Calculated properties

Compound & Space group & System & Method & Theoretical band gap [eV] \\
\hline
ordered Ge$_{0.25}$Si$_{0.75}$(001) slab & P2/m, No. 10 & film thickness: 13.4 Å, termination: H & PBE0@PBE & 1.97 \\